Simulation summary

According to MVS, the NbRh₂Zn(100) surface (space group #139) (4.0 Å film) has a work function φ of 4.63 eV.
According to M06-SX, AgAuSnTiTe₄ (space group #5) has a calculated energy band gap of 0.71 eV.